DFT results

HSE06 predicts that Sr3HfTi2O9(10-10) surface (space group P-3m1, trigonal) (terminated by a half-occupied layer of O, with SrTiO, 2 O and SrHfO beneath, from the bulk band edges) has an electron affinity of 3.65 eV.